LAK on r²SCAN geometries run on a-GaZnO (Ga:Zn = 5:1), Ga atom (neighbours O at 1.81, 1.84, 1.85 and 1.86 Å; nearest metal Ga at 2.82 Å; 2.36 Å from the defect) at an O vacancy holding two H (charge +1; as two H on metals; the missing O was bonded to 2 Ga and 2 Zn; nearest metals Ga at 2.0 Å, Zn at 2.0 Å, Zn at 2.3 Å, Ga at 2.4 Å and Ga at 3.3 Å) (remark: a learned potential made the glass; the isotropic part lacks core polarization; this form is never the stable one in HSE06) finished: isotropic ⁶⁹Ga hyperfine coupling = -24.5 MHz, principal ⁶⁹Ga hyperfine value (smallest in size) = -21.7 MHz, principal ⁶⁹Ga hyperfine value (middle in size) = -25.3 MHz, principal ⁶⁹Ga hyperfine value (largest in size) = -26.5 MHz
DFT (r2SCAN) run on amorphous In-Ga-Zn oxide (In:Ga:Zn = 1:4:1), Ga atom (neighbours O at 1.82, 1.84 and 1.86 Å; nearest metal Ga at 2.94 Å; 1.88 Å from the defect) with the most spin in its sphere at an O vacancy (charge +1; the missing O was bonded to 1 In and 1 Ga; nearest metals Ga at 1.9 Å, In at 1.9 Å, Ga at 2.7 Å, Zn at 3.0 Å and Ga at 3.6 Å) (remark: not checked against measurements; a learned potential made the glass; this method's Ga and In couplings were 30 to 70% too small in two measured radicals; the isotropic part lacks core polarization; this form is never the stable one in HSE06) finished: isotropic ⁶⁹Ga hyperfine coupling = 1297 MHz, principal ⁶⁹Ga hyperfine value (smallest in size) = 1234 MHz, principal ⁶⁹Ga hyperfine value (middle in size) = 1236 MHz, principal ⁶⁹Ga hyperfine value (largest in size) = 1419 MHz
HSE06 on r²SCAN geometries run on a-InGaZnO4, Ga atom (neighbours O at 1.83, 1.86, 1.86 and 1.87 Å; nearest metal Zn at 2.81 Å; 2.53 Å from the defect) at interstitial H (charge 0; as H on metal; nearest metals Zn at 2.0 Å, Ga at 2.3 Å, Ga at 2.5 Å, Zn at 2.6 Å and Zn at 2.7 Å) (remark: a learned potential made the glass; the structure isn't a minimum in HSE06; this method's Ga and In couplings were 30 to 70% too small in two measured radicals; the isotropic part lacks core polarization; this form is never the stable one in HSE06) finished: isotropic ⁶⁹Ga hyperfine coupling = -30.1 MHz, principal ⁶⁹Ga hyperfine value (smallest in size) = -28.7 MHz, principal ⁶⁹Ga hyperfine value (middle in size) = -30.5 MHz, principal ⁶⁹Ga hyperfine value (largest in size) = -31.1 MHz
HSE06 on r²SCAN geometries run on amorphous In-Ga oxide (In:Ga = 1:5), Ga atom (neighbours O at 1.84, 1.88 and 1.89 Å; H at 1.58 Å; nearest metal Ga at 2.77 Å; 1.58 Å from the defect) at an O vacancy holding one H (charge 0; as H on metal; the missing O was bonded to 1 In and 2 Ga; nearest metals Ga at 1.8 Å, Ga at 2.0 Å, In at 2.1 Å, Ga at 3.6 Å and Ga at 3.6 Å) (remark: not checked against measurements; a learned potential made the glass; it may ionize in a larger cell; this method's Ga and In couplings were 30 to 70% too small in two measured radicals; the isotropic part lacks core polarization; this form is never the stable one in HSE06) finished: isotropic ⁶⁹Ga hyperfine coupling = 155 MHz, principal ⁶⁹Ga hyperfine value (smallest in size) = 145 MHz, principal ⁶⁹Ga hyperfine value (middle in size) = 147 MHz, principal ⁶⁹Ga hyperfine value (largest in size) = 173 MHz
LAK on r²SCAN geometries run on a-InGaO (In:Ga = 1:2), Ga atom (neighbours O at 1.80, 1.82, 1.91 and 2.06 Å; H at 1.94 Å; nearest metal Ga at 2.85 Å; 1.85 Å from the defect) at an O vacancy holding two H (charge +1; as H2; the missing O was bonded to 4 Ga; nearest metals Ga at 1.9 Å, Ga at 2.2 Å, Ga at 2.3 Å, Ga at 2.3 Å and Ga at 3.3 Å) (remark: not checked against measurements; a learned potential made the glass; the isotropic part lacks core polarization; this form is never the stable one in HSE06) finished: isotropic ⁶⁹Ga hyperfine coupling = 149 MHz, principal ⁶⁹Ga hyperfine value (smallest in size) = 131 MHz, principal ⁶⁹Ga hyperfine value (middle in size) = 131 MHz, principal ⁶⁹Ga hyperfine value (largest in size) = 186 MHz
HSE06 on r²SCAN geometries run on amorphous InGaZnO_x (In/Ga/Zn molar ratio 1/1/2), Ga atom (neighbours O at 1.88, 1.89, 1.91 and 2.00 Å; nearest metal Zn at 2.77 Å; 1.77 Å from the defect) with the most spin in its sphere at an O vacancy (charge +1; the missing O was bonded to 2 In and 1 Ga; nearest metals Ga at 1.8 Å, In at 2.2 Å, In at 2.2 Å, Ga at 3.3 Å and Ga at 3.5 Å) (remark: not checked against measurements; a learned potential made the glass; it may ionize in a larger cell; this method's Ga and In couplings were 30 to 70% too small in two measured radicals; the isotropic part lacks core polarization; this form is never the stable one in HSE06) finished: isotropic ⁶⁹Ga hyperfine coupling = 743 MHz, principal ⁶⁹Ga hyperfine value (smallest in size) = 706 MHz, principal ⁶⁹Ga hyperfine value (middle in size) = 708 MHz, principal ⁶⁹Ga hyperfine value (largest in size) = 814 MHz
LAK on r²SCAN geometries run on amorphous Ga2O3, Ga atom (neighbours O at 1.88, 1.91, 1.97 and 1.98 Å; H at 1.61 Å; nearest metal Ga at 2.83 Å; 1.61 Å from the defect) at an O vacancy holding one H (charge 0; as H on metal; the missing O was bonded to 3 Ga; nearest metals Ga at 1.7 Å, Ga at 1.8 Å, Ga at 2.1 Å, Ga at 3.4 Å and Ga at 3.4 Å) (remark: not checked against measurements; a learned potential made the glass; the isotropic part lacks core polarization; this form is never the stable one in HSE06) finished: isotropic ⁶⁹Ga hyperfine coupling = 466 MHz, principal ⁶⁹Ga hyperfine value (smallest in size) = 446 MHz, principal ⁶⁹Ga hyperfine value (middle in size) = 447 MHz, principal ⁶⁹Ga hyperfine value (largest in size) = 507 MHz
LAK on r²SCAN geometries run on amorphous InGaZnO_x (In/Ga/Zn molar ratio 1/3/6), Ga atom (neighbours O at 1.81, 1.82 and 1.93 Å; nearest metal Ga at 2.65 Å; 1.89 Å from the defect) with the most spin in its sphere at an O vacancy holding one H (charge 0; as H on metal; the missing O was bonded to 1 In, 2 Ga and 1 Zn; nearest metals Ga at 1.7 Å, Ga at 1.9 Å, Zn at 1.9 Å, In at 2.6 Å and Ga at 3.2 Å) (remark: not checked against measurements; a learned potential made the glass; the isotropic part lacks core polarization; this form is never the stable one in HSE06) finished: isotropic ⁶⁹Ga hyperfine coupling = 1059 MHz, principal ⁶⁹Ga hyperfine value (smallest in size) = 993 MHz, principal ⁶⁹Ga hyperfine value (middle in size) = 999 MHz, principal ⁶⁹Ga hyperfine value (largest in size) = 1185 MHz
HSE06 on r²SCAN geometries run on a-GaZnO (Ga:Zn = 2:1), Ga atom (neighbours O at 1.83, 1.85, 1.85 and 1.89 Å; nearest metal Ga at 3.13 Å; 4.19 Å from the defect) at an O vacancy (charge +1; the missing O was bonded to 3 Ga; nearest metals Ga at 1.8 Å, Ga at 1.8 Å, Ga at 2.6 Å, Ga at 3.5 Å and Ga at 3.5 Å) (remark: not checked against measurements; a learned potential made the glass; this method's Ga and In couplings were 30 to 70% too small in two measured radicals; the isotropic part lacks core polarization; this form is never the stable one in HSE06) finished: isotropic ⁶⁹Ga hyperfine coupling = 30.5 MHz, principal ⁶⁹Ga hyperfine value (smallest in size) = 28.8 MHz, principal ⁶⁹Ga hyperfine value (middle in size) = 29.3 MHz, principal ⁶⁹Ga hyperfine value (largest in size) = 33.4 MHz
HSE06 on r²SCAN geometries run on a-InGaO (In:Ga = 1:1), Ga atom (neighbours O at 1.87, 1.88 and 1.91 Å; nearest metal Ga at 3.19 Å; 1.82 Å from the defect) with the most spin in its sphere at an O vacancy (charge +1; the missing O was bonded to 3 In and 1 Ga; nearest metals Ga at 1.8 Å, In at 2.3 Å, In at 2.6 Å, In at 2.7 Å and Ga at 3.6 Å) (remark: not checked against measurements; a learned potential made the glass; this method's Ga and In couplings were 30 to 70% too small in two measured radicals; the isotropic part lacks core polarization; this form is never the stable one in HSE06) finished: isotropic ⁶⁹Ga hyperfine coupling = 2398 MHz, principal ⁶⁹Ga hyperfine value (smallest in size) = 2332 MHz, principal ⁶⁹Ga hyperfine value (middle in size) = 2334 MHz, principal ⁶⁹Ga hyperfine value (largest in size) = 2529 MHz
LAK on r²SCAN geometries run on a-GaZnO (Ga:Zn = 1:5), Ga atom (neighbours O at 1.84, 1.86, 1.86 and 1.87 Å; nearest metal Zn at 3.00 Å; 4.69 Å from the defect) at an O vacancy (charge +1; the missing O was bonded to 1 Ga and 2 Zn; nearest metals Zn at 1.5 Å, Zn at 1.8 Å, Ga at 2.9 Å, Zn at 3.0 Å and Zn at 3.5 Å) (remark: not checked against measurements; a learned potential made the glass; it may ionize in a larger cell; the isotropic part lacks core polarization; this form is never the stable one in HSE06) finished: isotropic ⁶⁹Ga hyperfine coupling = 167 MHz, principal ⁶⁹Ga hyperfine value (smallest in size) = 161 MHz, principal ⁶⁹Ga hyperfine value (middle in size) = 161 MHz, principal ⁶⁹Ga hyperfine value (largest in size) = 180 MHz
DFT (r2SCAN) run on amorphous InGaZnO_x (In/Ga/Zn molar ratio 5/1/3), Ga atom (neighbours O at 1.79, 1.84 and 1.84 Å; nearest metal In at 3.01 Å; 2.13 Å from the defect) with the most spin in its sphere at an O vacancy (charge +1; the missing O was bonded to 2 In, 1 Ga and 1 Zn; nearest metals Ga at 2.1 Å, In at 2.2 Å, In at 2.5 Å, Zn at 2.5 Å and In at 3.5 Å) (remark: not checked against measurements; a learned potential made the glass; the structure isn't a minimum in HSE06; it may ionize in a larger cell; this method's Ga and In couplings were 30 to 70% too small in two measured radicals; the isotropic part lacks core polarization; this form is never the stable one in HSE06) finished: isotropic ⁶⁹Ga hyperfine coupling = 578 MHz, principal ⁶⁹Ga hyperfine value (smallest in size) = 545 MHz, principal ⁶⁹Ga hyperfine value (middle in size) = 547 MHz, principal ⁶⁹Ga hyperfine value (largest in size) = 642 MHz